| formula | space group | case | functional | energy relative to the P2/m order with 46% unlike pairs [meV/atom] |
|---|---|---|---|---|
| Sr₂LuInTe₄ | Imma | C2/m ordering, 46% unlike pairs | PET-OMat-S (machine-learned potential) | 5.218 |